Relaxed structures from a DFT study of a Si vacancy near the interface of Al2O3 on Si(001)

They can include metastable forms and reference structures, such as a clean host or a free molecule. Learned potentials proposed many of the starting structures, and made any amorphous part.

A periodic cell (Al54H4O93Si103, charge -1, net moment 1 μB), relaxed in HSE06:
254
Lattice="10.8885 0 0 0 10.8885 0 0.0498 0.3116 31.9149" pbc="T T T"
O 9.729 1.726 0.002
O 1.399 4.275 0.109
O 3.979 7.139 0.142
Si 5.961 10.465 0.537
Si 8.344 2.612 0.58
Si 0.196 5.341 0.569
Si 5.053 5.978 0.578
Si 10.661 0.487 0.734
Si 7.689 8.815 0.735
Si 2.525 3.267 0.8
Si 2.996 8.296 0.769
Si 6.82 1.384 1.871
Si 9.508 4.221 1.9
Si 1.339 7.014 1.864
Si 6.725 7.042 1.929
Si 1.406 1.585 2.012
Si 4.264 9.726 2.049
Si 9.425 9.77 1.985
Si 4.06 4.451 2.087
Si 5.477 2.893 3.186
Si 8.151 5.643 3.197
Si 10.886 8.369 3.225
Si 2.812 0.2 3.305
Si 10.851 2.906 3.335
Si 8.083 0.183 3.449
Si 2.681 5.809 3.437
Si 5.473 8.35 3.477
Si 1.343 4.311 4.649
Si 6.807 4.278 4.576
Si 9.504 7.013 4.588
Si 1.395 9.702 4.62
Si 4.159 1.574 4.655
Si 9.502 1.563 4.688
Si 4.028 7.171 4.888
Si 6.71 9.743 4.885
Si 0.015 0.174 5.938
Si 2.742 2.927 5.938
Si 8.161 2.944 5.994
Si 5.444 5.629 5.978
Si 10.867 5.649 5.979
Si 8.189 8.34 6.033
Si 5.244 0.194 6.273
Si 2.696 8.616 6.308
Si 1.512 1.409 7.253
Si 6.84 1.546 7.336
Si 4.125 4.233 7.325
Si 9.602 4.212 7.338
Si 1.369 6.979 7.338
Si 9.608 9.68 7.339
Si 6.867 6.912 7.352
Si 3.092 10.66 8.088
Si 0.119 2.783 8.648
Si 8.237 0.159 8.663
Si 5.485 2.881 8.69
Si 2.77 5.596 8.661
Si 8.245 5.553 8.716
Si 0.047 8.316 8.713
Si 5.533 8.263 8.733
Si 4.13 1.312 9.792
Si 1.566 9.676 9.871
Si 1.444 4.181 9.994
Si 9.588 6.954 10.045
Si 6.912 9.649 10.022
Si 9.622 1.472 10.05
Si 6.869 4.203 10.056
Si 4.155 6.906 10.055
Si 2.803 2.709 11.239
Si 5.537 0.156 11.292
Si 0.083 5.57 11.333
Si 0.148 10.97 11.343
Si 8.219 2.824 11.402
Si 5.561 5.573 11.427
Si 2.778 8.286 11.352
Si 8.247 8.29 11.424
Si 4.188 4.074 12.604
Si 4.215 9.659 12.616
Si 1.448 1.475 12.733
Si 9.572 4.262 12.672
Si 1.424 6.902 12.726
Si 6.86 1.444 12.778
Si 6.925 6.942 12.83
Si 9.611 9.652 12.774
Si 2.859 5.452 13.927
Si 10.882 2.898 13.997
Si 2.894 10.962 14.009
Si 5.489 2.82 14.12
Si 0.035 8.236 14.12
Si 5.547 8.397 14.066
Si 8.308 5.545 14.191
Si 8.206 10.999 14.201
Si 4.182 6.911 15.203
Si 1.468 4.159 15.31
Si 1.487 9.633 15.318
Si 4.132 1.443 15.518
Si 9.535 1.621 15.471
Si 6.864 4.165 15.491
Si 9.629 6.92 15.647
Si 6.81 9.66 15.662
Si 0.508 0.571 16.355
Si 2.185 2.26 16.523
Si 5.731 5.875 16.605
Si 2.708 8.082 16.566
Si 0.544 5.771 16.715
Si 5.632 0.411 17.048
Si 7.989 2.702 17.003
Si 8.002 8.084 16.991
O 1.598 6.979 17.118
O 6.876 6.895 17.25
O 7.001 1.36 17.479
H 4.958 5.328 17.736
H 0.205 0.296 17.792
O 3.612 8.656 17.764
O 2.184 2.341 18.193
O 0.459 5.021 18.177
O 8.305 3.32 18.442
O 8.531 8.735 18.37
O 5.224 0.367 18.693
Al 1.624 0.839 19.249
Al 1.076 3.607 19.218
O 1.509 10.017 19.287
Al 7.042 0.877 19.373
Al 3.734 8.247 19.429
O 8.799 0.589 19.589
O 2.505 4.647 19.599
O 5.434 7.588 19.621
O 0.361 2.034 19.671
Al 1.164 6.027 19.723
O 5.41 4.685 19.824
O 7.925 5.587 19.852
Al 8.658 9.614 19.907
Al 6.264 6.129 20.05
O 2.25 7.457 19.985
Al 7.659 3.749 20.112
O 10.697 7.186 20.081
O 6.597 2.281 20.292
Al 0.865 8.762 20.346
O 6.924 10.152 20.288
Al 4.46 0.21 20.373
O 2.913 1.052 20.473
O 0.278 4.659 20.55
Al 9.848 1.579 20.612
Al 3.907 4.411 20.58
Al 9.127 6.612 20.689
O 4.294 9.404 20.653
O 10.174 9.602 20.8
Al 6.027 8.722 20.943
O 9.08 3.108 21.142
O 8.082 8.086 21.072
O 4.146 3.017 21.632
O 6.128 6.573 21.8
O 5.243 0.718 21.893
O 10.625 0.907 22.03
Al 2.823 1.882 22.04
Al 5.868 2.484 22.047
O 3.42 5.478 22.012
O 6.944 4.032 22.05
Al 10.449 4.421 22.124
O 1.38 9.183 22.111
O 9.097 5.673 22.219
O 1.542 3.095 22.369
Al 10.648 10.014 22.51
O 6.213 9.125 22.715
Al 4.669 6.448 22.757
O 7.374 1.653 22.898
Al 8.211 8.424 22.875
Al 6.667 10.917 22.897
Al 8.336 3.104 22.953
Al 2.184 4.622 22.974
O 0.73 5.585 23.047
Al 7.231 5.555 23.093
O 10 8.285 23.177
O 8.345 10.194 23.249
O 2.185 0.871 23.32
O 3.988 7.95 23.255
O 10.082 3.149 23.417
Al 2.429 8.748 23.41
Al 0.441 1.79 23.492
Al 10.912 6.971 23.941
O 5.306 2.716 23.975
O 5.494 5.55 23.996
O 7.659 7.135 23.953
O 10.745 10.808 24.236
O 7.978 4.337 24.299
Al 4.982 9.164 24.27
O 2.996 4.119 24.434
O 5.723 10.817 24.481
O 1.47 7.823 24.575
Al 4.756 4.185 24.711
O 3.198 9.737 24.723
Al 9.131 10.466 24.832
Al 2.152 0.436 25.084
Al 5.086 1.413 25.098
O 1.058 2.047 25.277
O 10.27 6.138 25.355
Al 8.882 5.054 25.592
Al 7.403 7.67 25.642
O 5.714 8.283 25.642
O 3.454 1.562 25.694
O 8.559 9.031 25.694
Al 2.333 3.144 25.857
O 8.529 0.58 26.185
Al 2.009 8.435 26.198
O 7.731 6.091 26.44
O 4.498 4.329 26.49
O 1.449 10.223 26.45
O 5.876 2.002 26.582
O 1.861 4.897 26.57
O 9.876 4.216 26.815
O 3.478 7.429 26.764
Al 0.289 5.738 26.92
Al 3.406 5.694 27.073
Al 7.359 1.363 27.201
O 0.807 7.515 27.179
Al 5.2 8.109 27.424
Al 8.228 9.755 27.352
O 2.746 2.881 27.741
Al 4.738 2.866 27.703
O 7.255 8.282 27.663
Al 0.422 10.861 27.769
O 9.939 9.727 27.935
Al 9.683 2.986 28.015
O 7.97 2.65 28.184
Al 7.625 6.585 28.167
O 7.063 10.882 28.238
O 10.623 1.526 28.348
O 5.664 6.541 28.274
O 4.708 9.429 28.38
O 9.446 6.888 28.525
Al 10.644 8.14 28.47
O 0.521 5.225 28.683
O 4.437 1.358 28.799
O 3.331 5.272 28.849
Al 1.915 4.195 28.864
Al 2.708 1.552 28.978
O 5.614 3.79 28.976
O 1.795 10.96 28.968
Al 5.461 10.75 29.152
O 7.971 5.231 29.297
Al 7.3 3.643 29.545
Al 5.009 5.414 29.45
Al 9.825 5.423 29.634
O 9.908 3.525 29.694
O 1.655 2.712 29.907
O 0.555 8.628 29.86
Al 10.855 2.096 30.218
Al 1.369 9.973 30.417
O 5.688 10.916 30.869
O 0.358 0.457 31.073
O 5.482 5.609 31.076
O 7.533 3.178 31.167
O 10.3 6.045 31.172
H 8.168 8.718 31.277
O 2.575 9.646 31.545
H 3.412 2.989 31.63

A periodic cell (Al54H4O93Si103, charge -2), relaxed in HSE06:
254
Lattice="10.8885 0 0 0 10.8885 0 0.0498 0.3116 31.9149" pbc="T T T"
O 1.402 4.279 0.081
O 3.981 7.137 0.135
Si 5.956 10.471 0.54
Si 8.343 2.614 0.586
Si 0.198 5.34 0.564
Si 5.056 5.977 0.579
Si 10.657 0.484 0.74
Si 7.68 8.819 0.725
Si 2.522 3.265 0.785
Si 2.997 8.292 0.768
Si 6.822 1.389 1.877
Si 9.514 4.221 1.905
Si 1.331 7.013 1.86
Si 6.733 7.039 1.922
Si 1.402 1.591 2.005
Si 4.261 9.727 2.047
Si 9.415 9.768 1.978
Si 4.057 4.445 2.072
Si 5.481 2.908 3.187
Si 8.155 5.645 3.206
Si 10.868 8.367 3.219
Si 2.805 0.204 3.297
Si 10.853 2.907 3.344
Si 2.675 5.793 3.423
Si 8.091 0.189 3.454
Si 5.477 8.344 3.467
Si 4.148 1.597 4.636
Si 6.808 4.292 4.595
Si 9.494 7.017 4.61
Si 1.375 9.699 4.595
Si 9.516 1.561 4.708
Si 1.343 4.309 4.664
Si 4.024 7.147 4.856
Si 6.719 9.738 4.873
Si 0.048 0.183 5.961
Si 2.732 2.914 5.96
Si 8.163 2.944 6.004
Si 5.445 5.653 6.002
Si 10.876 5.66 5.994
Si 8.173 8.345 6.063
Si 5.241 0.206 6.224
Si 2.713 8.619 6.234
Si 1.628 1.308 7.291
Si 6.836 1.542 7.345
Si 4.13 4.232 7.332
Si 1.393 7.002 7.336
Si 9.62 9.685 7.349
Si 9.591 4.231 7.354
Si 6.755 7.032 7.415
Si 3.422 10.425 7.984
Si 0.156 2.756 8.619
Si 8.232 0.147 8.679
Si 5.489 2.878 8.709
Si 2.792 5.614 8.671
Si 8.202 5.611 8.707
Si 0.078 8.333 8.729
Si 5.295 8.512 8.703
Si 4.157 1.262 9.782
Si 1.641 9.68 9.859
Si 9.648 1.464 10.039
Si 1.464 4.168 9.978
Si 9.607 6.953 10.036
Si 6.897 9.623 10.03
Si 6.888 4.207 10.052
Si 4.19 6.933 10.062
Si 2.83 2.689 11.216
Si 5.573 0.165 11.313
Si 0.101 5.558 11.32
Si 0.18 10.949 11.322
Si 8.243 2.819 11.392
Si 5.575 5.573 11.422
Si 2.779 8.266 11.371
Si 8.262 8.285 11.416
Si 4.199 4.069 12.591
Si 4.23 9.656 12.612
Si 1.462 1.469 12.718
Si 9.589 4.258 12.667
Si 1.43 6.888 12.735
Si 6.888 1.45 12.791
Si 6.944 6.936 12.827
Si 9.626 9.653 12.762
Si 2.873 5.441 13.926
Si 10.898 2.891 13.991
Si 2.907 10.959 14.004
Si 5.504 2.825 14.117
Si 0.04 8.232 14.117
Si 5.561 8.393 14.062
Si 8.324 5.542 14.189
Si 8.228 10.998 14.205
Si 4.196 6.905 15.201
Si 1.481 4.153 15.309
Si 1.5 9.625 15.312
Si 4.146 1.443 15.512
Si 9.556 1.617 15.478
Si 6.878 4.166 15.492
Si 9.638 6.918 15.649
Si 6.825 9.657 15.659
Si 0.534 0.568 16.354
Si 2.203 2.258 16.52
Si 5.745 5.875 16.605
Si 2.718 8.075 16.562
Si 0.555 5.768 16.71
Si 5.642 0.405 17.038
Si 8.002 2.7 16.999
Si 8.01 8.081 16.992
O 1.613 6.97 17.132
O 6.88 6.898 17.27
O 7.009 1.359 17.483
H 4.971 5.327 17.738
H 0.237 0.304 17.799
O 3.613 8.655 17.769
O 2.19 2.343 18.196
O 0.463 5.019 18.179
O 8.309 3.311 18.449
O 8.535 8.729 18.381
O 5.234 0.367 18.695
Al 1.623 0.836 19.233
Al 1.086 3.603 19.208
O 1.515 10.011 19.303
Al 7.044 0.879 19.362
Al 3.727 8.251 19.431
O 8.802 0.588 19.593
O 2.513 4.647 19.597
O 5.425 7.585 19.635
O 0.366 2.034 19.674
Al 1.165 6.025 19.712
O 5.422 4.677 19.835
O 7.926 5.585 19.855
Al 8.659 9.616 19.907
Al 6.266 6.129 20.048
O 2.249 7.453 19.996
Al 7.657 3.746 20.105
O 10.697 7.182 20.084
O 6.6 2.276 20.298
O 6.927 10.155 20.297
Al 4.462 0.215 20.363
Al 0.865 8.757 20.35
O 2.914 1.052 20.467
Al 9.851 1.581 20.609
Al 3.911 4.407 20.579
O 0.289 4.655 20.552
Al 9.126 6.613 20.687
O 4.292 9.41 20.653
O 10.171 9.596 20.806
Al 6.022 8.728 20.941
O 9.08 3.11 21.143
O 8.078 8.083 21.076
O 4.146 3.014 21.634
O 6.13 6.56 21.805
O 5.238 0.718 21.895
O 10.62 0.906 22.033
Al 2.825 1.873 22.035
Al 5.869 2.48 22.046
O 3.421 5.473 22.013
O 6.944 4.026 22.056
Al 10.445 4.42 22.117
O 1.377 9.179 22.118
O 9.097 5.675 22.219
O 1.543 3.085 22.371
Al 10.646 10.012 22.511
O 6.205 9.122 22.717
Al 4.669 6.443 22.757
O 7.373 1.648 22.901
Al 8.209 8.418 22.875
Al 6.663 10.914 22.893
Al 8.336 3.101 22.952
Al 2.182 4.616 22.969
O 0.728 5.579 23.049
Al 7.228 5.551 23.092
O 9.997 8.281 23.181
O 2.185 0.864 23.32
O 3.985 7.944 23.257
O 8.34 10.189 23.25
O 10.082 3.15 23.416
Al 2.426 8.742 23.413
Al 0.444 1.794 23.487
Al 10.909 6.965 23.941
O 5.305 2.712 23.979
O 5.49 5.547 24.002
O 7.655 7.132 23.954
O 10.741 10.803 24.238
O 7.977 4.334 24.3
Al 4.979 9.161 24.269
O 2.994 4.111 24.429
O 5.717 10.814 24.481
O 1.466 7.818 24.577
Al 4.751 4.181 24.712
O 3.194 9.731 24.727
Al 9.126 10.464 24.832
Al 2.145 0.435 25.085
Al 5.08 1.409 25.101
O 1.055 2.047 25.274
O 10.264 6.136 25.355
Al 8.879 5.05 25.593
Al 7.397 7.666 25.643
O 5.708 8.279 25.641
O 3.448 1.559 25.699
O 8.55 9.03 25.693
Al 2.327 3.147 25.86
O 8.52 0.58 26.181
Al 2.005 8.433 26.198
O 7.725 6.086 26.439
O 4.488 4.324 26.49
O 1.443 10.22 26.451
O 5.87 2 26.584
O 1.856 4.902 26.551
O 9.873 4.21 26.814
O 3.473 7.425 26.765
Al 0.287 5.733 26.92
Al 3.395 5.689 27.076
Al 7.354 1.362 27.202
O 0.802 7.513 27.176
Al 5.194 8.105 27.424
Al 8.22 9.752 27.351
O 2.734 2.886 27.747
Al 4.728 2.862 27.705
O 7.25 8.277 27.662
Al 0.416 10.854 27.777
O 9.93 9.721 27.929
Al 9.68 2.979 28.017
O 7.965 2.649 28.185
Al 7.619 6.58 28.166
O 7.056 10.878 28.235
O 10.614 1.518 28.349
O 5.657 6.536 28.269
O 4.705 9.429 28.375
O 9.443 6.88 28.515
Al 10.637 8.135 28.466
O 0.522 5.223 28.68
O 4.426 1.356 28.794
Al 1.909 4.192 28.895
O 3.324 5.27 28.851
Al 2.698 1.549 28.98
O 5.607 3.788 28.973
O 1.792 10.955 28.966
Al 5.454 10.749 29.157
O 7.967 5.227 29.291
Al 7.293 3.642 29.549
Al 5.004 5.413 29.453
Al 9.821 5.419 29.634
O 9.909 3.525 29.69
O 0.55 8.632 29.848
O 1.642 2.701 29.911
Al 10.841 2.091 30.234
Al 1.365 9.971 30.422
O 5.684 10.927 30.866
O 0.354 0.45 31.073
O 5.487 5.613 31.07
O 7.537 3.18 31.165
O 10.298 6.046 31.165
H 8.156 8.735 31.26
O 2.583 9.635 31.529
H 3.404 2.984 31.61
O 9.777 2.035 31.907

A periodic cell (Al54H4O93Si103, charge -2), relaxed in HSE06:
254
Lattice="10.8885 0 0 0 10.8885 0 0.0498 0.3116 31.9149" pbc="T T T"
O 1.458 4.298 0.108
O 4.054 7.142 0.148
Si 8.4 2.624 0.591
Si 0.248 5.352 0.582
Si 5.123 5.972 0.575
Si 6.042 10.477 0.555
Si 10.737 0.503 0.736
Si 7.777 8.826 0.736
Si 2.577 3.272 0.79
Si 3.062 8.299 0.766
Si 6.917 1.389 1.911
Si 9.577 4.218 1.924
Si 1.404 7.028 1.878
Si 6.818 7.026 1.895
Si 1.46 1.613 2.03
Si 4.33 9.738 2.043
Si 9.542 9.772 1.967
Si 4.128 4.432 2.07
Si 5.54 2.896 3.207
Si 8.226 5.65 3.215
Si 2.877 0.218 3.303
Si 0.089 8.399 3.269
Si 8.281 0.218 3.444
Si 0.032 2.927 3.384
Si 2.744 5.779 3.414
Si 5.569 8.339 3.428
Si 6.879 4.275 4.59
Si 9.589 7.021 4.612
Si 4.185 1.601 4.67
Si 1.412 4.327 4.694
Si 1.475 9.763 4.673
Si 9.663 1.566 4.807
Si 4.13 7.111 4.807
Si 6.925 9.703 4.756
Si 5.534 0.206 6.043
Si 2.774 2.942 6.018
Si 8.219 2.952 6.025
Si 5.513 5.626 5.989
Si 0.056 5.696 6.03
Si 0.222 0.241 6.146
Si 8.293 8.347 6.07
Si 2.826 8.541 6.191
Si 4.176 4.259 7.346
Si 6.864 1.588 7.387
Si 9.572 4.31 7.366
Si 6.875 6.967 7.364
Si 1.436 7.059 7.405
Si 9.677 9.727 7.398
Si 1.652 1.57 7.59
Si 4.183 9.977 7.632
Si 8.233 0.164 8.706
Si 5.278 2.705 8.728
Si 0.032 2.896 8.678
Si 2.786 5.605 8.691
Si 8.18 5.588 8.747
Si 5.505 8.337 8.706
Si 0.148 8.439 8.804
Si 3.46 0.883 9.373
Si 6.747 4.134 9.998
Si 1.391 4.233 10.03
Si 9.589 7.008 10.041
Si 9.584 1.509 10.089
Si 4.13 6.958 10.073
Si 6.876 9.664 10.067
Si 1.587 9.875 10.074
Si 5.298 0.156 11.117
Si 2.687 2.593 11.119
Si 8.113 2.819 11.395
Si 5.494 5.543 11.399
Si 0.02 5.599 11.358
Si 2.72 8.296 11.414
Si 8.203 8.288 11.438
Si 0.021 10.979 11.465
Si 4.088 3.999 12.508
Si 4.193 9.653 12.626
Si 6.696 1.394 12.681
Si 9.495 4.253 12.659
Si 1.374 1.498 12.766
Si 1.365 6.899 12.758
Si 6.872 6.907 12.815
Si 9.502 9.646 12.84
Si 2.797 5.396 13.885
Si 10.804 2.909 14.011
Si 2.841 10.955 14.002
Si 5.404 2.802 14.068
Si 5.496 8.366 14.067
Si 8.25 5.531 14.191
Si 10.864 8.238 14.151
Si 8.065 11.002 14.187
Si 4.119 6.864 15.175
Si 1.408 4.155 15.309
Si 1.442 9.631 15.329
Si 4.075 1.437 15.508
Si 9.451 1.606 15.453
Si 6.789 4.137 15.46
Si 9.57 6.901 15.66
Si 6.738 9.635 15.676
Si 0.44 0.57 16.348
Si 2.127 2.25 16.507
Si 5.67 5.849 16.59
Si 2.662 8.058 16.553
Si 0.5 5.765 16.719
Si 5.573 0.394 17.043
Si 7.925 2.688 16.982
Si 7.941 8.06 16.999
O 1.548 6.973 17.149
O 6.813 6.866 17.263
O 6.948 1.339 17.484
H 4.899 5.306 17.727
O 3.586 8.622 17.747
H 0.151 0.314 17.797
O 2.152 2.329 18.186
O 0.428 5.006 18.186
O 8.238 3.312 18.427
O 8.472 8.706 18.389
O 5.183 0.353 18.704
Al 1.595 0.833 19.231
Al 1.068 3.595 19.205
O 1.498 10.007 19.286
Al 7.007 0.871 19.358
Al 3.706 8.247 19.417
O 8.768 0.582 19.588
O 2.503 4.639 19.58
O 5.406 7.589 19.622
O 0.339 2.031 19.676
Al 1.149 6.019 19.7
O 5.419 4.672 19.83
O 7.912 5.587 19.846
Al 8.63 9.61 19.904
Al 6.253 6.136 20.024
O 2.232 7.449 19.99
Al 7.614 3.747 20.091
O 10.68 7.177 20.076
O 6.569 2.267 20.299
Al 0.848 8.752 20.337
O 6.896 10.154 20.308
Al 4.43 0.202 20.371
O 2.885 1.047 20.468
Al 9.82 1.579 20.602
Al 3.901 4.403 20.565
O 0.292 4.649 20.561
Al 9.107 6.615 20.678
O 4.263 9.396 20.658
O 10.154 9.595 20.794
Al 5.997 8.718 20.945
O 9.05 3.111 21.128
O 8.066 8.085 21.077
O 4.13 3.014 21.628
O 6.116 6.571 21.788
O 5.205 0.714 21.903
O 10.599 0.906 22.025
Al 2.817 1.867 22.035
Al 5.849 2.478 22.043
O 3.41 5.47 22.003
O 6.924 4.028 22.055
Al 10.429 4.426 22.116
O 1.365 9.178 22.107
O 9.082 5.678 22.212
O 1.538 3.076 22.386
Al 10.637 10.014 22.499
Al 4.657 6.444 22.743
O 6.19 9.12 22.719
O 7.356 1.646 22.893
Al 8.318 3.101 22.938
Al 8.203 8.42 22.872
Al 6.648 10.911 22.886
Al 2.174 4.614 22.966
O 0.719 5.576 23.049
Al 7.221 5.555 23.084
O 9.99 8.283 23.178
O 8.326 10.189 23.249
O 2.175 0.85 23.313
O 3.977 7.941 23.257
O 10.066 3.148 23.403
Al 2.42 8.747 23.401
Al 0.433 1.792 23.478
Al 10.907 6.97 23.935
O 5.297 2.717 23.976
O 5.485 5.555 23.989
O 7.649 7.135 23.953
O 10.735 10.807 24.229
O 7.972 4.339 24.297
Al 4.977 9.156 24.27
O 2.992 4.127 24.434
O 5.712 10.813 24.482
O 1.464 7.821 24.569
Al 4.753 4.19 24.705
O 3.188 9.723 24.73
Al 9.123 10.468 24.825
Al 2.141 0.435 25.078
Al 5.085 1.412 25.097
O 1.055 2.05 25.269
O 10.271 6.137 25.353
Al 8.883 5.051 25.589
Al 7.404 7.672 25.643
O 5.715 8.287 25.648
O 3.449 1.556 25.684
O 8.559 9.033 25.694
Al 2.336 3.14 25.85
O 8.526 0.585 26.178
Al 2.015 8.443 26.184
O 7.743 6.096 26.444
O 1.445 10.227 26.447
O 4.513 4.339 26.485
O 5.88 2.003 26.58
O 1.869 4.896 26.58
O 9.883 4.215 26.813
O 3.483 7.439 26.768
Al 0.295 5.743 26.916
Al 3.42 5.702 27.069
Al 7.366 1.371 27.202
O 0.81 7.521 27.168
Al 8.236 9.761 27.35
Al 5.212 8.12 27.435
O 2.772 2.885 27.732
Al 4.754 2.875 27.705
O 7.263 8.287 27.666
Al 0.434 10.863 27.779
O 9.944 9.734 27.931
Al 9.693 2.99 28.021
O 7.98 2.654 28.191
Al 7.64 6.592 28.172
O 7.077 10.888 28.239
O 5.676 6.547 28.272
O 10.635 1.529 28.354
O 4.732 9.436 28.405
O 9.455 6.903 28.54
Al 10.656 8.15 28.465
O 0.531 5.241 28.679
O 4.459 1.367 28.811
Al 1.927 4.208 28.846
O 3.347 5.279 28.843
Al 2.729 1.564 28.977
O 5.633 3.796 28.974
O 1.825 10.97 28.954
Al 5.488 10.761 29.175
O 7.991 5.236 29.297
Al 5.024 5.418 29.447
Al 7.317 3.651 29.561
Al 9.845 5.433 29.647
O 9.931 3.536 29.694
O 0.584 8.656 29.838
O 1.672 2.73 29.89
Al 10.88 2.109 30.227
Al 1.42 9.982 30.413
O 5.762 10.944 30.883
O 0.436 0.479 31.073
O 5.522 5.602 31.063
O 7.58 3.191 31.179
O 10.34 6.045 31.183
H 8.258 8.768 31.267
O 2.637 9.626 31.519
H 3.431 2.976 31.604
O 9.831 2.04 31.909
